RuWCo2 (space group Pmm2), 1 + 1 superlattice by MS-PBEl => magnetic moment 0.11 μB per atom
ordered NdIn0.5Al0.5 (space group P4/mmm) by DFT-PBEsol => magnetic moment 1.78 μB per atom
Co2Ir2SiGe (space group P4mm), 1/1 SL by WC => magnetic moment 0.29 μB per atom
FeAlAgCuS4 (space group I-4), 1/1 SL by MVS (remark: not the ground state) => magnetic moment 0.62 μB per atom
NpO2F2, sheet, two layers, parallel, O over F by BEEF-vdW => magnetic moment 0.20 μB per atom
wolframite-type MoMnO4 by LDA+U (remark: not the ground state) => magnetic moment 0.83 μB per atom
FeCu3Se4 (space group P-43m) by DFT (LDA) => magnetic moment 0.38 μB per atom
NbRuBa2O6 (space group Fm-3m) by DFT-r2SCAN => magnetic moment 0.10 μB per atom
Pd3Ni3Co2Fe2 (space group Pm), 1/1 SL by DFT-PBEsol => magnetic moment 1.20 μB per atom
MnNbCo4 (space group F-43m), 1 + 1 superlattice by AM05 => magnetic moment 1.28 μB per atom
Co3Ir2 (space group I4/mmm) by MGGAC => magnetic moment 1.46 μB per atom
AlNiPdPt (space group Pmmm) by DFT (LDA) => magnetic moment 0.05 μB per atom
Mn2Ca2SbAsH2 (space group P4mm), 1/1 SL by DFT-r2SCAN (remark: not the ground state) => magnetic moment 0.77 μB per atom
Heusler Co2MnSi (space group Fm-3m) by mBEEF => magnetic moment 1.25 μB per atom; vs observed: saturation moment per atom = 1.27 μB (ground state)
MnTaO2F4 (space group P4/mmm), 1/1 SL by DFT (LDA) => magnetic moment 0.48 μB per atom
CoPt2 (space group I4/mmm) by DFT-HSE06 => magnetic moment 0.88 μB per atom
Ga2CoMgSr (space group P4/mmm) by DFT-r2SCAN (remark: doubtful) => magnetic moment 0.22 μB per atom
GaCo3 (space group I4/mmm) by DFT (LDA) => magnetic moment 0.86 μB per atom
CoRu3Sc2 (space group R-3m) by DFT-PBEsol => magnetic moment 0.08 μB per atom
Ga2NiCo (space group P4/mmm), 3/3 SL by mBEEF => magnetic moment 0.15 μB per atom
Co4Fe (space group I4/m) by BLYP => magnetic moment 1.77 μB per atom; vs observed: Fe0.2Co0.8 (alloy): saturation moment per atom = 1.95 μB
eta-Fe2C by HSEsol => magnetic moment 1.41 μB per atom; vs observed: Fe2C (χ, C2/c): saturation moment per atom = 1.17 μB
AlCoFeMnSc2 (space group P2/m), 2/2 SL by DFT-r2SCAN => magnetic moment 0.71 μB per atom
GdCsSeS (space group P2/m), 1/1 SL by HSE12s => magnetic moment 1.75 μB per atom